Computed values

Calculations on CaBi2O6 [P-31m] with PBEsol yield a shear modulus (Hill average) of 40.39 GPa, a Young's modulus (Hill average) of 104.9 GPa, an elastic constant C11 of 188.0 GPa, an elastic constant C12 of 98.46 GPa and an elastic constant C13 of 52.62 GPa.

With PET-MAD-S 1.6 (machine-learned potential), we obtain for SrInF5 [P-1] a shear modulus (Hill average) of 27.53 GPa, a Young's modulus (Hill average) of 69.99 GPa, a Poisson's ratio (Hill average) of 0.271, a longitudinal speed of sound in a polycrystal of 4.415 km/s, a transverse speed of sound in a polycrystal of 2.474 km/s and an elastic Debye temperature of 327.5 K.

With PBEsol, we obtain for NaLi3Br4 [Pm-3m] a shear modulus (Hill average) of 16.62 GPa, a Young's modulus (Hill average) of 41.31 GPa, a highest zone-centre vibration of the computed cell of 218.7 cm⁻¹, an energy of mixing from NaBr and LiBr in the Fm-3m structure of 26.83 meV/atom, a Poisson's ratio (Hill average) of 0.243 and a longitudinal speed of sound in a polycrystal of 3.743 km/s.

Calculations on Mn4GaAl [Cmmm] with PET-OMat-S (machine-learned potential) yield a shear modulus (Hill average) of 107.4 GPa, a Young's modulus (Hill average) of 270.2 GPa, a Poisson's ratio (Hill average) of 0.258, a longitudinal speed of sound in a polycrystal of 6.606 km/s, a transverse speed of sound in a polycrystal of 3.773 km/s and an elastic Debye temperature of 551.2 K.

With PET-MAD-S 1.6 (machine-learned potential), we obtain for HfRuAl2 [F-43m] a shear modulus (Hill average) of 25.24 GPa, a Young's modulus (Hill average) of 71.91 GPa, an elastic constant C11 of 160.9 GPa, an elastic constant C12 of 158.2 GPa, an elastic constant C44 of 77.68 GPa and a Poisson's ratio (Hill average) of 0.425.

Calculations on MgTlBi [F-43m] with LDA yield a shear modulus (Hill average) of 18.06 GPa, a Young's modulus (Hill average) of 47.37 GPa, an elastic constant C11 of 81.27 GPa, an elastic constant C12 of 22.21 GPa and an elastic constant C44 of 12.84 GPa.

With PBEsol, we obtain for BaV2As2O11 [R-3m] a shear modulus (Hill average) of 48.39 GPa, a Young's modulus (Hill average) of 121.8 GPa, an elastic constant C11 of 202.0 GPa, an elastic constant C12 of 96.83 GPa and an elastic constant C13 of 36.88 GPa.

Calculations on ScZrCoZn [P4mm] with PET-OMat-S (machine-learned potential) yield a shear modulus (Hill average) of 35.87 GPa, a Young's modulus (Hill average) of 95.80 GPa, an elastic constant C11 of 134.5 GPa, an elastic constant C12 of 70.61 GPa, an elastic constant C13 of 82.31 GPa and an elastic constant C33 of 134.6 GPa.

Calculations on Sn6S5Se [P-3m1] with LDA yield a shear modulus (Hill average) of 36.69 GPa, a Young's modulus (Hill average) of 92.37 GPa, an elastic constant C11 of 111.3 GPa, an elastic constant C12 of 32.03 GPa, an elastic constant C13 of 48.79 GPa and an elastic constant C33 of 92.73 GPa.

Calculations on Fr2NaScBr2Cl4 [I4/mmm] with PET-MAD-S 1.6 (machine-learned potential) yield a shear modulus (Hill average) of 12.31 GPa, a Young's modulus (Hill average) of 30.54 GPa, an elastic constant C11 of 38.60 GPa, an elastic constant C12 of 9.84 GPa, an elastic constant C13 of 8.23 GPa and an elastic constant C33 of 47.09 GPa.

With SevenNet-l3i5 (machine-learned potential), we obtain for Nb8Tl [Fmmm] a shear modulus (Hill average) of 13.59 GPa, a Young's modulus (Hill average) of 39.68 GPa, a Poisson's ratio (Hill average) of 0.460, a longitudinal speed of sound in a polycrystal of 4.444 km/s, a transverse speed of sound in a polycrystal of 1.210 km/s and an elastic Debye temperature of 154.5 K.

With PET-OMAD-S (machine-learned potential), we obtain for TiPd2In [Fm-3m] a shear modulus (Hill average) of 29.73 GPa, a Young's modulus (Hill average) of 83.70 GPa, an elastic constant C11 of 161.9 GPa, an elastic constant C12 of 145.7 GPa, an elastic constant C44 of 65.25 GPa and a Poisson's ratio (Hill average) of 0.408.

With PBEsol, we obtain for PbHg3TeSe3 [Cm] a shear modulus (Hill average) of 9.15 GPa, a Young's modulus (Hill average) of 22.77 GPa, a Poisson's ratio (Hill average) of 0.244, a longitudinal speed of sound in a polycrystal of 1.815 km/s and a transverse speed of sound in a polycrystal of 1.056 km/s.

Calculations on CdIr2Sn2 [P-3m1] with MACE-MPA-0 (machine-learned potential) yield a shear modulus (Hill average) of 41.43 GPa, a Young's modulus (Hill average) of 110.8 GPa, an elastic constant C11 of 153.2 GPa, an elastic constant C12 of 79.65 GPa, an elastic constant C13 of 87.10 GPa and an elastic constant C33 of 230.7 GPa.

With PBEsol, we obtain for Y2ScAg3O6 [C2/m] a shear modulus (Hill average) of 33.82 GPa, a Young's modulus (Hill average) of 92.92 GPa, a Poisson's ratio (Hill average) of 0.374, a longitudinal speed of sound in a polycrystal of 5.364 km/s and a transverse speed of sound in a polycrystal of 2.408 km/s.

Calculations on FeCo4Pd [P3m1] with SevenNet-l3i5 (machine-learned potential) yield a shear modulus (Hill average) of 64.31 GPa, a Young's modulus (Hill average) of 173.6 GPa, an elastic constant C11 of 276.4 GPa, an elastic constant C12 of 167.8 GPa, an elastic constant C13 of 133.2 GPa and an elastic constant C33 of 316.1 GPa.

Calculations on Ti4MoPd [P4/mmm] with EAM (force field) (remark: doubtful: the cell is unstable against strain in DFT) yield a shear modulus (Hill average) of 48.00 GPa, a Young's modulus (Hill average) of 129.6 GPa, an elastic constant C11 of 179.0 GPa, an elastic constant C12 of 127.6 GPa, an elastic constant C13 of 132.7 GPa and an elastic constant C33 of 158.2 GPa.

With PET-MAD-S 1.6 (machine-learned potential), we obtain for MgZn2SSe2 [Cm] a shear modulus (Hill average) of 26.12 GPa, a Young's modulus (Hill average) of 68.40 GPa, a Poisson's ratio (Hill average) of 0.309, a longitudinal speed of sound in a polycrystal of 4.742 km/s, a transverse speed of sound in a polycrystal of 2.492 km/s and an elastic Debye temperature of 293.0 K.

Calculations on Al2Se5 [I4/m] with PBEsol yield a shear modulus (Hill average) of 23.94 GPa, a Young's modulus (Hill average) of 55.51 GPa, an elastic constant C11 of 59.23 GPa, an elastic constant C12 of -5.90 GPa and an elastic constant C13 of 14.10 GPa.

With PET-OMAD-S (machine-learned potential), we obtain for ScAg2Zn [Fm-3m] a shear modulus (Hill average) of 22.32 GPa, a Young's modulus (Hill average) of 62.12 GPa, an elastic constant C11 of 104.9 GPa, an elastic constant C12 of 91.05 GPa, an elastic constant C44 of 46.23 GPa and a Poisson's ratio (Hill average) of 0.392.

Calculations on Nb2WMoC4 [Cm] with PET-OMat-S (machine-learned potential) yield a shear modulus (Hill average) of 176.1 GPa, a Young's modulus (Hill average) of 444.4 GPa, a Poisson's ratio (Hill average) of 0.262, a longitudinal speed of sound in a polycrystal of 7.543 km/s, a transverse speed of sound in a polycrystal of 4.284 km/s and an elastic Debye temperature of 635.4 K.

Calculations on AgInSiS4 [I-4] with PET-OMat-S (machine-learned potential) yield a shear modulus (Hill average) of 19.41 GPa, a Young's modulus (Hill average) of 48.26 GPa, an elastic constant C11 of 48.90 GPa, an elastic constant C12 of 21.25 GPa, an elastic constant C13 of 23.72 GPa and an elastic constant C33 of 46.82 GPa.

Calculations on BaAuInGa2 [Imm2] with MACE-MPA-0 (machine-learned potential) yield a shear modulus (Hill average) of 21.28 GPa, a Young's modulus (Hill average) of 55.18 GPa, a Poisson's ratio (Hill average) of 0.297, a longitudinal speed of sound in a polycrystal of 3.082 km/s, a transverse speed of sound in a polycrystal of 1.657 km/s and an elastic Debye temperature of 187.8 K.

Calculations on Cs2LiAg3Cl4I2 [P1] with PBEsol yield a shear modulus (Hill average) of 3.63 GPa, a Young's modulus (Hill average) of 9.68 GPa, a highest zone-centre vibration of the computed cell of 420.6 cm⁻¹, an energy of mixing from CsLi2Cl2I and CsAg2Cl2I in the P21/m structure of 2.763 meV/atom, a Poisson's ratio (Hill average) of 0.334 and a longitudinal speed of sound in a polycrystal of 1.831 km/s.

Calculations on In6NP2As3 [P3m1] with PET-OMAD-S (machine-learned potential) yield a shear modulus (Hill average) of 26.32 GPa, a Young's modulus (Hill average) of 69.27 GPa, an elastic constant C11 of 100.5 GPa, an elastic constant C12 of 45.21 GPa, an elastic constant C13 of 38.25 GPa and an elastic constant C33 of 119.8 GPa.

With PBEsol, we obtain for Cu2HgSiSSe3 [Cm] a shear modulus (Hill average) of 26.14 GPa, a Young's modulus (Hill average) of 69.99 GPa, a Poisson's ratio (Hill average) of 0.339, a longitudinal speed of sound in a polycrystal of 4.182 km/s, a transverse speed of sound in a polycrystal of 2.066 km/s and an elastic Debye temperature of 249.6 K.

With PBEsol, we obtain for MgHg2ZnTe4 [I-42m] a shear modulus (Hill average) of 15.08 GPa, a Young's modulus (Hill average) of 40.42 GPa, an elastic constant C11 of 55.40 GPa, an elastic constant C12 of 36.61 GPa, an elastic constant C13 of 35.69 GPa and an elastic constant C33 of 52.02 GPa.

With BEEF-vdW, we obtain for Hg3SSe2 [Cc] a shear modulus (Hill average) of 11.76 GPa, a Young's modulus (Hill average) of 32.06 GPa, a Poisson's ratio (Hill average) of 0.364, a longitudinal speed of sound in a polycrystal of 2.764 km/s, a transverse speed of sound in a polycrystal of 1.280 km/s and an elastic Debye temperature of 137.3 K.

Calculations on InB3N4 [P-43m] with PBEsol yield a shear modulus (Hill average) of 150.3 GPa, a Young's modulus (Hill average) of 382.0 GPa, an elastic constant C11 of 457.2 GPa, an elastic constant C12 of 187.6 GPa and an elastic constant C44 of 161.7 GPa.

With PET-OMat-S (machine-learned potential), we obtain for Nb4TaTi3Si4 [C2/m] a shear modulus (Hill average) of 93.47 GPa, a Young's modulus (Hill average) of 236.2 GPa, a highest zone-centre vibration of the computed cell of 412.3 cm⁻¹, a Poisson's ratio (Hill average) of 0.263, a longitudinal speed of sound in a polycrystal of 6.476 km/s and a transverse speed of sound in a polycrystal of 3.671 km/s.

Calculations on ScNiSi [P-62m] with PET-OMat-S (machine-learned potential) yield a shear modulus (Hill average) of 71.36 GPa, a Young's modulus (Hill average) of 181.5 GPa, an elastic constant C11 of 218.7 GPa, an elastic constant C12 of 67.35 GPa, an elastic constant C13 of 107.5 GPa and an elastic constant C33 of 191.7 GPa.

With SevenNet-0 (machine-learned potential), we obtain for TiAlC2 [P4/mmm] a shear modulus (Hill average) of 125.3 GPa, a Young's modulus (Hill average) of 326.2 GPa, an elastic constant C11 of 437.6 GPa, an elastic constant C12 of 186.6 GPa, an elastic constant C13 of 186.3 GPa and an elastic constant C33 of 473.0 GPa.